First-principles data

At the r²SCAN level, In5Ga2P5As2 (space group R3m, #160) shows a volume per atom of 24.9 Å3/atom.
According to PET-MAD-S 1.6+D3(BJ) (machine-learned potential), ZrTi3F8 (space group R3m, #160) has a volume per atom of 12.3 Å3/atom.
At the rVV10 level, Sn3Te4 (space group R-3m, #166) shows a volume per atom of 33.7 Å3/atom.
At the MACE-MPA-0 (machine-learned potential) level, MnIr2 (space group Cmmm, #65) shows a volume per atom of 14.0 Å3/atom.